Calculated properties

According to r²SCAN+rVV10, CuZnSn2As4 (I-4) has a volume of 24.2 Å³ per atom. At the r²SCAN+rVV10 level, CsNaHgSe<sub>2</sub> (Cmme) shows a per-atom electron population of the occupied Cs(5p) states of 6.0, a band center ε_5p − E<sub>VBM</sub> of occupied Cs states of -7.85 eV, a per-atom electron population of the occupied Hg(5d) states of 9.9, a band center ε_5d − E<sub>VBM</sub> of occupied Hg states of -6.55 eV, a per-atom electron population of the occupied Se(4p) states of 5.1 and a band center ε_4p − E<sub>VBM</sub> of occupied Se states of -1.03 eV.